Computed values

Calculations on Ba2O11Te2V2 (#11) with r2SCAN yield a depth of the electron polaron state below the conduction band minimum of 2.50 eV and an EST (electron) of 1.27 eV. Calculations on BiF7OTe (#4) with r²SCAN+rVV10 yield a depth of the electron polaron state below the conduction band minimum of 3.28 eV, an EST (electron) of 1.53 eV and a small electron polaron binding energy on a metal or metalloid site of 1.53 eV. With r2SCAN, we obtain for O6Tl2W (#19) a depth of the electron polaron state below the conduction band minimum of 0.85 eV and an EST (electron) of 0.13 eV. Calculations on CaO9Zr4 (#12) with r2SCAN yield a depth of the electron polaron state below the conduction band minimum of 0.78 eV and an EST (electron) of 0.17 eV. Calculations on Cs2O13P4Ti (#2) with r2SCAN yield a depth of the electron polaron state below the conduction band minimum of 1.95 eV and an EST (electron) of 0.93 eV. Calculations on Bi2O12P3Rb3 (#230) with r2SCAN yield a depth of the electron polaron state below the conduction band minimum of 2.06 eV, an EST (electron) of 0.82 eV and a small electron polaron binding energy on a metal or metalloid site of 0.82 eV. With r2SCAN, we obtain for B4BiO12Sc3 (#148) a depth of the electron polaron state below the conduction band minimum of 1.61 eV, an EST (electron) of 0.57 eV and a small electron polaron binding energy on a metal or metalloid site of 0.57 eV. With r²SCAN+rVV10, we obtain for B12O25Zn8 (#38) a depth of the electron polaron state below the conduction band minimum of 1.78 eV, an EST (electron) of 0.74 eV and a Zn-centered electron polaron level depth of 1.78 eV.